Computed values

compound & space group & case & theory & remark & net unpaired spin inside the atomic Voronoi polyhedron [electrons] \\
\hline
diamond cubic Si & Fd-3m & vacancy of Si next to a vacancy of Si, charge +1, spin 1/2, about C2h symmetry, nucleus: Si with 4 Si at 2.35 to 2.37 Å, 3.8 Å from the atom with the most spin, mean of 2 alike & r2SCAN on HSE06 geometries & the ground state is unsure; not the lowest state that a search found & 0.024 \\
β-Si$_3$N$_4$ & P6$_3$/m & Cr at the Si position (CrSi), charge -1, spin 3/2, about Cs symmetry, nucleus: Si with 4 N at 1.68 to 1.75 Å, 3.01 Å from the atom with the most spin & PBEsol on HSE06 geometries & - & 0.008 \\
4H-SiC & - & Ti at an interstitial site (Ti$_{i}$), 4H polytype, charge +1, spin 3/2, about C3v symmetry, nucleus: Si with 4 C at 1.79 to 1.98 Å and 1 Ti at 2.22 Å, 2.22 Å from the atom with the most spin, mean of 3 alike & r2SCAN on HSE06 geometries & - & 0.084 \\
alpha-quartz SiO2 & P3221 & B on Si's site, charge 0, spin 1/2, about C1 symmetry, nucleus: Si with 4 O at 1.61 to 1.62 Å, 4.18 Å from the atom with the most spin & HSE06 & - & 0.000 \\
m-HfO$_2$ & - & Ti–H defect pair (Ti$_{Hf}$–H$_{i}$), charge 0, spin 1/2, about C1 symmetry, nucleus: Hf with 7 O at 2.04 to 2.24 Å, 3.51 Å from the atom with the most spin & r2SCAN on HSE06 geometries & - & 0.002 \\